## rhombohedral MgGeN$_{2}$ (space group R$\bar{3}$m)
r2SCAN results
remark: doubtful: two programs disagree under PBEsol
mean lattice thermal conductivity at 300 K: 21.82 W/(m K)
mean lattice thermal conductivity at 300 K with a single isotope of each element: 23.11 W/(m K)

## h-BN, +1.2% biaxial strain in the (0001) plane
r²SCAN+rVV10 results
remark: doubtful: two programs disagree under rev-vdW-DF2
mean lattice thermal conductivity at 300 K: 415.7 W/(m K)
lattice thermal conductivity across the c axis at 300 K: 617.9 W/(m K)
lattice thermal conductivity along the c axis at 300 K: 11.19 W/(m K)
mean lattice thermal conductivity at 300 K with a single isotope of each element: 481.9 W/(m K)
observed: unstrained BN (hexagonal, P63/mmc): thermal conductivity = 60 W/(m K) (ceramic), thermal conductivity = 390 W/(m K) (in the basal plane, 298 K, bulk), thermal conductivity = 3 W/(m K) (along c, approximate value)

## cubic TiPtSi (space group F$\bar{4}$3m)
PET-MAD-S 1.6 (machine-learned potential) results
mean lattice thermal conductivity at 300 K: 37.95 W/(m K)
mean lattice thermal conductivity at 300 K with a single isotope of each element: 39.35 W/(m K)

## Cu2InGaTe4 (space group I-4)
PET-OMAD-S+D3(BJ) (machine-learned potential) results
mean lattice thermal conductivity at 300 K: 6.593 W/(m K)
lattice thermal conductivity across the c axis at 300 K: 6.861 W/(m K)
lattice thermal conductivity along the c axis at 300 K: 6.057 W/(m K)
mean lattice thermal conductivity at 300 K with a single isotope of each element: 6.688 W/(m K)